First-principles data

Rh3In2S2 [R-3m], r2SCAN structure
functional: PBEsol + Boltzmann transport with a constant relaxation time
remark: the same calculation in r2SCAN missed its lab check on Hall coefficients for a constant mean free path
ordinary Hall coefficient for B ∥ a and ω<sub>cτ</sub> ≪ 1 at 295 K (R<sub>H</sub> < 0 for electrons): 6.08 ×10⁻¹⁰ m³/C
initial slope dρ_H/dB of the ordinary Hall resistivity at 295 K for B ∥ c (negative if electron-like): 9.12 ×10⁻¹⁰ m³/C
direction-averaged ordinary low-field Hall coefficient R<sub>H</sub> at 295 K (negative for electrons): 7.10 ×10⁻¹⁰ m³/C

orthorhombic CaPtSi [#62], structure optimized with r2SCAN, axes chosen so that c > a > b
functional: r2SCAN + spin-orbit coupling + Boltzmann transport with a constant relaxation time
remark: the same calculation in r2SCAN missed its lab check on Hall coefficients for a constant mean free path; a component's sign depends on the scattering that is assumed
ordinary Hall coefficient for B ∥ a and ω<sub>cτ</sub> ≪ 1 at 295 K (R<sub>H</sub> < 0 for electrons): 3.78 ×10⁻¹⁰ m³/C
low-field ordinary Hall constant at 295 K for a field applied along the b direction (positive if hole-like): -3.73 ×10⁻¹⁰ m³/C
initial slope dρ_H/dB of the ordinary Hall resistivity at 295 K for B ∥ c (negative if electron-like): 1.72 ×10⁻¹⁰ m³/C
direction-averaged ordinary low-field Hall coefficient R<sub>H</sub> at 295 K (negative for electrons): 0.589 ×10⁻¹⁰ m³/C

monoclinic Pd<sub>2</sub>PbBi [#8], at the r2SCAN equilibrium geometry, lattice constants ordered c < a < b
functional: LAK + Boltzmann transport with a constant relaxation time
remark: the same calculation in r2SCAN missed its lab check on Hall coefficients for a constant mean free path; the mean Hall coefficient's sign depends on the scattering that is assumed
direction-averaged ordinary low-field Hall coefficient R<sub>H</sub> at 295 K (negative for electrons): -0.755 ×10⁻¹⁰ m³/C

LuNiB4 [Pbam], r2SCAN structure, axes c < a < b
functional: PBEsol + Boltzmann transport with a constant mean free path
remark: the same calculation in r2SCAN missed its lab check; the mean Hall coefficient's sign depends on the scattering that is assumed; so anisotropic that a polycrystal's value can lie far from the mean
ordinary Hall coefficient for B ∥ a and ω<sub>cτ</sub> ≪ 1 at 295 K (R<sub>H</sub> < 0 for electrons): -2.84 ×10⁻¹⁰ m³/C
low-field ordinary Hall constant at 295 K for a field applied along the b direction (positive if hole-like): -3.40 ×10⁻¹⁰ m³/C
initial slope dρ_H/dB of the ordinary Hall resistivity at 295 K for B ∥ c (negative if electron-like): 4.13 ×10⁻¹⁰ m³/C
direction-averaged ordinary low-field Hall coefficient R<sub>H</sub> at 295 K (negative for electrons): -0.704 ×10⁻¹⁰ m³/C

cubic Ca<sub>6</sub>Ag<sub>16</sub>N [#229], geometry optimized at the r²SCAN level
functional: r2SCAN + Boltzmann transport with a constant mean free path
remark: this method missed its lab check; the mean Hall coefficient's sign depends on the scattering that is assumed
low-field ordinary Hall constant at 295 K (positive if hole-like): 10.8 ×10⁻¹⁰ m³/C

Heusler Cu<sub>2</sub>ZrAl, geometry optimized at the r²SCAN level
functional: r2SCAN + spin-orbit coupling + Boltzmann transport with a constant relaxation time
remark: the same calculation in r2SCAN missed its lab check on Hall coefficients for a constant mean free path
low-field ordinary Hall constant at 295 K (positive if hole-like): -2.24 ×10⁻¹⁰ m³/C

L12 YIn<sub>3</sub>
functional: r2SCAN + Boltzmann transport with electron-phonon scattering
remark: this method missed its lab check on Hall coefficients for a constant mean free path
low-field ordinary Hall constant at 295 K (positive if hole-like): -3.39 ×10⁻¹⁰ m³/C
phonon-limited μ<sub>H</sub>(295 K): 25 cm²/(V s)

orthorhombic SrAu<sub>2</sub> [#74], structure optimized with r2SCAN, axes chosen so that c > b > a
functional: r2SCAN + Boltzmann transport with a constant mean free path
remark: this method missed its lab check
ordinary Hall coefficient for B ∥ a and ω<sub>cτ</sub> ≪ 1 at 295 K (R<sub>H</sub> < 0 for electrons): -3.54 ×10⁻¹⁰ m³/C
low-field ordinary Hall constant at 295 K for a field applied along the b direction (positive if hole-like): -1.62 ×10⁻¹⁰ m³/C
initial slope dρ_H/dB of the ordinary Hall resistivity at 295 K for B ∥ c (negative if electron-like): -3.93 ×10⁻¹⁰ m³/C
direction-averaged ordinary low-field Hall coefficient R<sub>H</sub> at 295 K (negative for electrons): -3.03 ×10⁻¹⁰ m³/C

cubic La<sub>5</sub>Ru<sub>3</sub>Al<sub>2</sub> [#199], geometry optimized at the r²SCAN level
functional: LAK + Boltzmann transport with a constant relaxation time
remark: the same calculation in r2SCAN missed its lab check on Hall coefficients for a constant mean free path
low-field ordinary Hall constant at 295 K (positive if hole-like): -3.04 ×10⁻¹⁰ m³/C

orthorhombic W<sub>2</sub>NiB<sub>2</sub> [#71], structure optimized with r2SCAN, axes chosen so that c > b > a
functional: r2SCAN + Boltzmann transport with a constant relaxation time
remark: this method missed its lab check on Hall coefficients for a constant mean free path
ordinary Hall coefficient for B ∥ a and ω<sub>cτ</sub> ≪ 1 at 295 K (R<sub>H</sub> < 0 for electrons): 9.40 ×10⁻¹⁰ m³/C
low-field ordinary Hall constant at 295 K for a field applied along the b direction (positive if hole-like): -4.73 ×10⁻¹⁰ m³/C
initial slope dρ_H/dB of the ordinary Hall resistivity at 295 K for B ∥ c (negative if electron-like): 5.17 ×10⁻¹⁰ m³/C
direction-averaged ordinary low-field Hall coefficient R<sub>H</sub> at 295 K (negative for electrons): 3.28 ×10⁻¹⁰ m³/C

hexagonal V<sub>2</sub>GaC [#194], geometry optimized at the r²SCAN level
functional: LAK + Boltzmann transport with a constant mean free path
remark: the same calculation in r2SCAN missed its lab check
ordinary Hall coefficient for B ∥ a and ω<sub>cτ</sub> ≪ 1 at 295 K (R<sub>H</sub> < 0 for electrons): -1.48 ×10⁻¹⁰ m³/C
initial slope dρ_H/dB of the ordinary Hall resistivity at 295 K for B ∥ c (negative if electron-like): 0.857 ×10⁻¹⁰ m³/C
direction-averaged ordinary low-field Hall coefficient R<sub>H</sub> at 295 K (negative for electrons): -0.698 ×10⁻¹⁰ m³/C

TaB [Cmcm], r2SCAN structure, axes c < a < b
functional: PBEsol + Boltzmann transport with a constant relaxation time
remark: the same calculation in r2SCAN missed its lab check on Hall coefficients for a constant mean free path
ordinary Hall coefficient for B ∥ a and ω<sub>cτ</sub> ≪ 1 at 295 K (R<sub>H</sub> < 0 for electrons): -5.04 ×10⁻¹⁰ m³/C
low-field ordinary Hall constant at 295 K for a field applied along the b direction (positive if hole-like): -4.51 ×10⁻¹⁰ m³/C
initial slope dρ_H/dB of the ordinary Hall resistivity at 295 K for B ∥ c (negative if electron-like): -9.20 ×10⁻¹⁰ m³/C
direction-averaged ordinary low-field Hall coefficient R<sub>H</sub> at 295 K (negative for electrons): -6.25 ×10⁻¹⁰ m³/C

tetragonal Pd<sub>5</sub>TlAs [#123], geometry optimized at the r²SCAN level
functional: LAK + Boltzmann transport with a constant mean free path
remark: the same calculation in r2SCAN missed its lab check; a component's sign depends on the scattering that is assumed
ordinary Hall coefficient for B ∥ a and ω<sub>cτ</sub> ≪ 1 at 295 K (R<sub>H</sub> < 0 for electrons): 0.057 ×10⁻¹⁰ m³/C
initial slope dρ_H/dB of the ordinary Hall resistivity at 295 K for B ∥ c (negative if electron-like): 6.85 ×10⁻¹⁰ m³/C
direction-averaged ordinary low-field Hall coefficient R<sub>H</sub> at 295 K (negative for electrons): 2.32 ×10⁻¹⁰ m³/C

Cs3Cu8Se6 [C2/m], r2SCAN structure, axes b < c < a
functional: HSE06 + Boltzmann transport with a constant relaxation time
remark: the same calculation in r2SCAN missed its lab check on Hall coefficients for a constant mean free path; the mean Hall coefficient's sign depends on the scattering that is assumed; so anisotropic that a polycrystal's value can lie far from the mean
direction-averaged ordinary low-field Hall coefficient R<sub>H</sub> at 295 K (negative for electrons): -3.58 ×10⁻¹⁰ m³/C

orthorhombic Y<sub>3</sub>Rh<sub>3</sub>Ga<sub>8</sub> [#71], structure optimized with r2SCAN, axes chosen so that c > b > a
functional: LAK + Boltzmann transport with a constant mean free path
remark: the same calculation in r2SCAN missed its lab check; the mean Hall coefficient's sign depends on the scattering that is assumed
ordinary Hall coefficient for B ∥ a and ω<sub>cτ</sub> ≪ 1 at 295 K (R<sub>H</sub> < 0 for electrons): -3.83 ×10⁻¹⁰ m³/C
low-field ordinary Hall constant at 295 K for a field applied along the b direction (positive if hole-like): 2.60 ×10⁻¹⁰ m³/C
initial slope dρ_H/dB of the ordinary Hall resistivity at 295 K for B ∥ c (negative if electron-like): 2.40 ×10⁻¹⁰ m³/C
direction-averaged ordinary low-field Hall coefficient R<sub>H</sub> at 295 K (negative for electrons): 0.395 ×10⁻¹⁰ m³/C

rhombohedral NaLi<sub>5</sub>Sn<sub>4</sub> [#160], geometry optimized at the r²SCAN level
functional: HSE06 + Boltzmann transport with a constant relaxation time
remark: the same calculation in r2SCAN missed its lab check on Hall coefficients for a constant mean free path
ordinary Hall coefficient for B ∥ a and ω<sub>cτ</sub> ≪ 1 at 295 K (R<sub>H</sub> < 0 for electrons): -13.0 ×10⁻¹⁰ m³/C
initial slope dρ_H/dB of the ordinary Hall resistivity at 295 K for B ∥ c (negative if electron-like): -8.34 ×10⁻¹⁰ m³/C
direction-averaged ordinary low-field Hall coefficient R<sub>H</sub> at 295 K (negative for electrons): -11.5 ×10⁻¹⁰ m³/C